Simulation summary

| formula | symmetry | case | theory | cell volume per atom [A^3/atom] |
|---|---|---|---|---|
| tetragonal SnZnNa2Te4 | No. 82 | - | r2SCAN | 35.9 |
| In3GaSbAs3 | R3m | - | LC-ωPBE+SOC | 26.9 |
| tetragonal ZnNiSc2 | No. 123 | - | MS0 | 17.2 |
| trigonal V3Nb3C2N4 | No. 156 | - | r2SCAN | 9.9 |
| trigonal B3PAsSb | No. 156 | at 8 GPa | LAK | 14.0 |
| CaPdRhGe2 | I-4m2 | - | PBEsol | 17.8 |
| cubic Pb5Sn3Rh4 | No. 215 | - | HSEsol+SOC | 22.0 |
| orthorhombic Rh3AsP | No. 24 | (100) in-plane biaxial strain of +2.4% | HSE06 | 14.7 |